First-principles data

When hexagonal MnBe (P63/mmc, no. 194) is calculated with r2SCAN, the shear modulus G is 97 GPa and the Young's modulus E is 219 GPa.
We ran r2SCAN on Mn4CuZnAl2 (P4/mmm) and found that its formation energy per atom is -0.15 eV/atom.
We ran r2SCAN+U on cubic Rb3CrF6 (Fm-3m, no. 225) and found that its maximum local magnetic moment is 2.41 μ_B, its magnetization is 0.19 T and its energy of the lowest non-ferromagnetic order relative to the ferromagnetic state is 0.0 meV per magnetic atom.
We ran PBE on tetragonal perovskite BTO and found that its magnetization M is 0.00 Bohr magnetons per atom.
We ran PBE on cubic Sc2RhPd (Fm-3m, no. 225) and found that its volumetric mass density is 7.09 g/cm3, its energy above the lowest-energy combination of other phases is 13 meV atom⁻¹, its crystal binding energy relative to isolated atoms is 5.36 eV/atom and its density of states at the Fermi energy is 0.59 per eV per atom.
When tetragonal Tl3CrCl5 (I4/mcm, no. 140) is calculated with r2SCAN+U+rVV10, the average volume per atom is 27.6 Å3/atom.
We ran r2SCAN+rVV10 on trigonal Tl2CdF4 (P-3m1, no. 164) and found that its volumetric mass density is 7.70 g/cm3, its energy above the lowest-energy combination of other phases is 52 meV atom⁻¹ and its crystal binding energy relative to isolated atoms is 3.48 eV/atom.
We ran r2SCAN on 1T-LiTiSe2 and found that its computed energy band gap is 0.00 eV.